{"compound": "Ga/V co-substituted Pca2₁ ZrO₂ (Ga on 3.12% of cation sites, V on 3.12% of cation sites)", "system": "zero stress, single Zr₃₀GaVO₆₄ SQS cell, homogeneous polarization switching with polar and spacer layers interchanged", "method": "HSE06 on r2SCAN+rVV10 geometries", "remark": "not checked against measurements", "switching barrier E_b [meV per formula unit]": 18.1}
{"compound": "polar o-HfO₂ with 6.25% of the cations replaced by Gd and 1.56% of the O sites left vacant as compensation", "system": "(001) film, 0% biaxial strain, Hf₃₀Gd₂O₆₃ SQS cell, homogeneous polarization switching with polar and spacer layers interchanged", "method": "PBEsol", "remark": "not checked against measurements", "switching barrier E_b [meV per formula unit]": 47.9, "energy difference between the reversed and initial states at fixed dopant positions [meV per formula unit]": 18.8, "c-axis spontaneous polarization, half the polarization change on switching [μC cm⁻²]": 49.0}
{"compound": "Ge-substituted Pca2₁ Hf₀.₇₅Zr₀.₂₅O₂, 6.25% of cation sites", "system": "zero stress, single Hf₂₃Zr₇Ge₂O₆₄ SQS cell, homogeneous polarization switching with polar and spacer layers interchanged", "method": "r2SCAN", "remark": "not checked against measurements; another path to the same state is lower", "switching barrier E_b [meV per formula unit]": 24.4}
{"compound": "polar orthorhombic (Pca21) ZrO2 with Mg on 6.25% of the cation sites and compensating vacancies on 3.12% of the O sites", "system": "(001) film at 0% biaxial strain, one quasi-random Zr30Mg2O62 cell, uniform polarization reversal with oxygen crossing the cation planes, through Pbcm", "method": "HSE06 on r2SCAN+rVV10 geometries", "remark": "not checked against measurements; the polar phase is strongly distorted; includes an atom's hop to another site", "switching barrier E_b [meV per formula unit]": 160.1}
{"compound": "polar o-Hf₀.₅Zr₀.₅O₂ with 12.5% of the cations replaced by Ga and 3.12% of the O sites left vacant as compensation", "system": "biaxially strained (+2%) (111) film, single Hf₁₄Zr₁₄Ga₄O₆₂ SQS, coherent polarization reversal, O-crossing path through Pbcm (cation planes traversed)", "method": "PBEsol", "remark": "not checked against measurements; the polar phase is strongly distorted; includes an atom's hop to another site", "switching barrier E_b [meV per formula unit]": 135.1, "energy difference between the reversed and initial states at fixed dopant positions [meV per formula unit]": 2.4, "c-axis spontaneous polarization, half the polarization change on switching [μC cm⁻²]": 81.4}
{"compound": "polar orthorhombic (Pca21) Hf0.5Zr0.5O2 with Ba on 3.12% of the cation sites and compensating vacancies on 1.56% of the O sites", "system": "(111) film at -3% biaxial strain, one quasi-random Zr16Hf15BaO63 cell, uniform polarization reversal with oxygen crossing the cation planes, through Pbcm", "method": "PBEsol", "remark": "not checked against measurements", "switching barrier E_b [meV per formula unit]": 112.2, "energy difference between the reversed and initial states at fixed dopant positions [meV per formula unit]": -7.8, "c-axis spontaneous polarization, half the polarization change on switching [μC cm⁻²]": 61.2}
{"compound": "polar orthorhombic (Pca21) Hf0.5Zr0.5O2 with Zn on 3.12% of the cation sites and compensating vacancies on 1.56% of the O sites", "system": "(111) film at -2% biaxial strain, one quasi-random Zr16Hf15ZnO63 cell, lowest unconstrained path found for polarization reversal in 32 formula units", "method": "HSE06 on r2SCAN+rVV10 geometries", "remark": "not checked against measurements", "switching barrier E_b [meV per formula unit]": 23.6}
{"compound": "Ge/Ti co-substituted Pca2₁ Hf₀.₅Zr₀.₅O₂ (Ge on 6.25% of cation sites, Ti on 6.25% of cation sites)", "system": "zero stress, one Hf₁₄Zr₁₄Ge₂Ti₂O₆₄ SQS supercell, coherent switching path through the t-phase", "method": "HSE06 on r2SCAN+rVV10 geometries", "remark": "not checked against measurements", "switching barrier E_b [meV per formula unit]": 19.2}
{"compound": "polar orthorhombic (Pca21) Hf0.5Zr0.5O2 with Sc on 12.5% of the cation sites and compensating vacancies on 3.12% of the O sites", "system": "(001) film at -2% biaxial strain, one quasi-random Hf14Zr14Sc4O62 cell, lowest unconstrained path found for polarization reversal in 32 formula units", "method": "HSE06 on r2SCAN+rVV10 geometries", "remark": "not checked against measurements; the polar phase is strongly distorted", "switching barrier E_b [meV per formula unit]": 18.4}
{"compound": "wz-GaN:Mg,Ti with 16.7% Mg and 16.7% Ti as percentages of all cation sites", "system": "biaxially strained (-2%) (0001) film, single Ga₃₂Mg₈Ti₈N₄₈ SQS, coherent polarization reversal through the layered hexagonal phase", "method": "PBEsol", "remark": "not checked against measurements", "switching barrier E_b [meV per formula unit]": 469.8, "energy difference between the reversed and initial states at fixed dopant positions [meV per formula unit]": 1.1, "c-axis spontaneous polarization, half the polarization change on switching [μC cm⁻²]": 135.8}
{"compound": "polar orthorhombic (Pca21) Hf0.25Zr0.75O2 with La on 6.25% of the cation sites and compensating vacancies on 1.56% of the O sites", "system": "stress-free, one quasi-random Zr23Hf7La2O63 cell, uniform polarization reversal with oxygen crossing the cation planes, through Pbcm", "method": "HSE06 on r2SCAN+rVV10 geometries", "remark": "not checked against measurements", "switching barrier E_b [meV per formula unit]": 157.1}
{"compound": "wz-AlN:Li,V with 12.5% Li and 12.5% V as percentages of all cation sites", "system": "zero stress, one Al₃₆Li₆V₆N₄₈ SQS supercell, best unconstrained minimum-energy path found for switching 48 f.u.", "method": "r2SCAN+rVV10", "remark": "not checked against measurements; a structure wasn't relaxed in its final electronic state; a structure has almost no gap, so the k-mesh may be too coarse; sensitive to the k-mesh or electronic state", "switching barrier E_b [meV per formula unit]": 49.5}
{"compound": "polar o-HfO₂ with 6.25% of the cations replaced by Er and 1.56% of the O sites left vacant as compensation", "system": "(001) film, in-plane biaxial strain -2%, a single quasi-random Hf₃₀Er₂O₆₃ configuration, best (lowest) unconstrained path found for reversing P in 32 f.u.", "method": "LDA", "remark": "not checked against measurements; the path passes a structure below both polar states", "switching barrier E_b [meV per formula unit]": 31.1}
{"compound": "polar o-HfO₂ with 6.25% of the cations replaced by Tm and 1.56% of the O sites left vacant as compensation", "system": "stress-free, single Hf₃₀Tm₂O₆₃ special quasirandom structure, collective polarization reversal through the Pbcm intermediate with oxygen crossing the cation planes", "method": "HSE06 on r2SCAN+rVV10 geometries", "remark": "not checked against measurements", "switching barrier E_b [meV per formula unit]": 194.9}
{"compound": "wz-GaN:Mg,Si with 8.33% Mg and 8.33% Si as percentages of all cation sites", "system": "biaxially strained (+2%) (0001) film, single Ga₄₀Mg₄Si₄N₄₈ SQS, coherent polarization reversal through the layered hexagonal phase", "method": "r2SCAN+rVV10", "remark": "not checked against measurements", "switching barrier E_b [meV per formula unit]": 444.7, "energy difference between the reversed and initial states at fixed dopant positions [meV per formula unit]": 2.1, "c-axis spontaneous polarization, half the polarization change on switching [μC cm⁻²]": 127.3}
{"compound": "polar orthorhombic (Pca21) HfO2 with Al on 12.5% of the cation sites and compensating vacancies on 3.12% of the O sites", "system": "(111) film at -2% biaxial strain, one quasi-random Hf28Al4O62 cell, uniform polarization reversal with oxygen crossing the cation planes, through Pbcm", "method": "HSE06 on r2SCAN+rVV10 geometries", "remark": "not checked against measurements; a more distorted form of the stress-free polar phase is lower", "switching barrier E_b [meV per formula unit]": 175.1}
{"compound": "N-doped Pca2₁ HfO₂ with N substituting on 3.12% of the anion sublattice and compensating O vacancies on 1.56% of O sites", "system": "(001) film at -2% biaxial strain, Hf32O61N2 cell, lowest unconstrained path found for polarization reversal in 32 formula units", "method": "PBEsol", "remark": "not checked against measurements; the path passes a structure below both polar states", "switching barrier E_b [meV per formula unit]": 39.8}
{"compound": "polar o-Hf₀.₂₅Zr₀.₇₅O₂ with 3.12% of the cations replaced by Ba and 1.56% of the O sites left vacant as compensation", "system": "zero stress, one Zr₂₄Hf₇BaO₆₃ SQS supercell, best unconstrained minimum-energy path found for switching 32 f.u.", "method": "PBEsol", "remark": "not checked against measurements", "switching barrier E_b [meV per formula unit]": 49.5}
{"compound": "polar orthorhombic (Pca21) HfO2 with Si on 6.25% of the cation sites and Sn on 6.25% of the cation sites", "system": "stress-free, one quasi-random Hf28Si2Sn2O64 cell, lowest unconstrained path found for polarization reversal in 32 formula units", "method": "PBEsol", "remark": "not checked against measurements; the polar phase is strongly distorted; the path passes a structure below both polar states; the saddle is unconfirmed", "switching barrier E_b [meV per formula unit]": 15.5}
{"compound": "wz-AlN:Zn,Si with 16.7% Zn and 16.7% Si as percentages of all cation sites", "system": "(0001) film, in-plane biaxial strain +3%, a single quasi-random Al₃₂Zn₈Si₈N₄₈ configuration, best (lowest) unconstrained path found for reversing P in 48 f.u.", "method": "r2SCAN+rVV10", "remark": "not checked against measurements", "switching barrier E_b [meV per formula unit]": 83.6}
{"compound": "substoichiometric polar Pca2_1 Hf₀.₅Zr₀.₅O₂ with uncompensated oxygen vacancies occupying 1.56% of the O sublattice", "system": "(111) thin film, in-plane biaxial strain +2%, one Hf₁₆Zr₁₆O₆₃ quasirandom supercell, homogeneous ferroelectric switching with the path passing through the tetragonal polymorph", "method": "HSE06 on r2SCAN+rVV10 geometries", "remark": "not checked against measurements", "switching barrier E_b [meV per formula unit]": 44.7}
{"compound": "wurtzite GaN with Zn on 25% of the cation sites and Ge on 25% of the cation sites", "system": "stress-free, one quasi-random Ga24Zn12Ge12N48 cell, uniform polarization reversal through the layered hexagonal structure", "method": "r2SCAN", "remark": "not checked against measurements", "switching barrier E_b [meV per formula unit]": 463.7, "energy difference between the reversed and initial states at fixed dopant positions [meV per formula unit]": 9.3, "c-axis spontaneous polarization, half the polarization change on switching [μC cm⁻²]": 133.8}
{"compound": "polar orthorhombic (Pca21) HfO2 with Sc on 6.25% of the cation sites and compensating vacancies on 1.56% of the O sites", "system": "(111) film at +2% biaxial strain, one quasi-random Hf30Sc2O63 cell, uniform polarization reversal with oxygen crossing the cation planes, through Pbcm", "method": "HSE06 on r2SCAN+rVV10 geometries", "remark": "not checked against measurements", "switching barrier E_b [meV per formula unit]": 201.8}
{"compound": "polar orthorhombic (Pca21) ZrO2 with N on 1.56% of the anion sites and Cl on 1.56% of the anion sites", "system": "stress-free, Zr32O62NCl cell, uniform polarization reversal with oxygen crossing the cation planes, through Pbcm", "method": "HSE06 on r2SCAN+rVV10 geometries", "remark": "not checked against measurements", "switching barrier E_b [meV per formula unit]": 147.9}
{"compound": "Ge/Ce co-substituted Pca2₁ Hf₀.₅Zr₀.₅O₂ (Ge on 6.25% of cation sites, Ce on 6.25% of cation sites)", "system": "stress-free, single Hf₁₄Zr₁₄Ge₂Ce₂O₆₄ special quasirandom structure, collective polarization reversal through the Pbcm intermediate with oxygen crossing the cation planes", "method": "LDA", "remark": "not checked against measurements", "switching barrier E_b [meV per formula unit]": 139.0, "energy difference between the reversed and initial states at fixed dopant positions [meV per formula unit]": -5.6, "c-axis spontaneous polarization, half the polarization change on switching [μC cm⁻²]": 76.2}
{"compound": "wz-AlN:Zn,Ge with 4.17% Zn and 4.17% Ge as percentages of all cation sites", "system": "zero stress, one Al₄₄Zn₂Ge₂N₄₈ SQS supercell, best unconstrained minimum-energy path found for switching 48 f.u.", "method": "r2SCAN+rVV10", "remark": "not checked against measurements", "switching barrier E_b [meV per formula unit]": 94.1}
{"compound": "Pca2_1 Hf₀.₅Zr₀.₅O₂:(Al,Ti) with 6.25% Al and 3.12% Ti on the cation sublattice and 1.56% charge-compensating V_O on the O sublattice", "system": "stress-free, single Zr₁₅Hf₁₄Al₂TiO₆₃ special quasirandom structure, collective polarization reversal through the Pbcm intermediate with oxygen crossing the cation planes", "method": "r2SCAN+rVV10", "remark": "not checked against measurements", "switching barrier E_b [meV per formula unit]": 140.0, "energy difference between the reversed and initial states at fixed dopant positions [meV per formula unit]": 10.6, "c-axis spontaneous polarization, half the polarization change on switching [μC cm⁻²]": 75.2}
{"compound": "wz-AlN:Mg,Sn with 25% Mg and 25% Sn as percentages of all cation sites", "system": "fully relaxed, one Al₂₄Mg₁₂Sn₁₂N₄₈ SQS, uniform switching through the layered hexagonal (P6_3/mmc) structure", "method": "LDA", "remark": "not checked against measurements", "switching barrier E_b [meV per formula unit]": 181.5, "energy difference between the reversed and initial states at fixed dopant positions [meV per formula unit]": 0.4, "c-axis spontaneous polarization, half the polarization change on switching [μC cm⁻²]": 122.9}
{"compound": "polar o-Hf₀.₇₅Zr₀.₂₅O₂ with 3.12% of the cations replaced by Ba and 1.56% of the O sites left vacant as compensation", "system": "zero stress, one Hf₂₃Zr₈BaO₆₃ SQS supercell, best unconstrained minimum-energy path found for switching 32 f.u.", "method": "LDA", "remark": "not checked against measurements; may be too low", "switching barrier E_b [meV per formula unit]": 50.6}
{"compound": "polar o-HfO₂ with 6.25% of the cations replaced by Pr and 1.56% of the O sites left vacant as compensation", "system": "zero stress, one Hf₃₀Pr₂O₆₃ SQS supercell, best unconstrained minimum-energy path found for switching 32 f.u.", "method": "PBEsol", "remark": "not checked against measurements", "switching barrier E_b [meV per formula unit]": 46.2}
{"compound": "wz-GaN:Mg,Sn with 25% Mg and 25% Sn as percentages of all cation sites", "system": "zero stress, one Ga₂₄Mg₁₂Sn₁₂N₄₈ SQS supercell, best unconstrained minimum-energy path found for switching 48 f.u.", "method": "r2SCAN", "remark": "not checked against measurements", "switching barrier E_b [meV per formula unit]": 87.7}
{"compound": "polar orthorhombic (Pca21) Hf0.75Zr0.25O2 with Mg on 6.25% of the cation sites and compensating vacancies on 3.12% of the O sites", "system": "stress-free, one quasi-random Hf23Zr7Mg2O62 cell, uniform polarization reversal through the tetragonal structure", "method": "r2SCAN", "remark": "not checked against measurements", "switching barrier E_b [meV per formula unit]": 41.8, "energy difference between the reversed and initial states at fixed dopant positions [meV per formula unit]": 3.3, "c-axis spontaneous polarization, half the polarization change on switching [μC cm⁻²]": 45.3}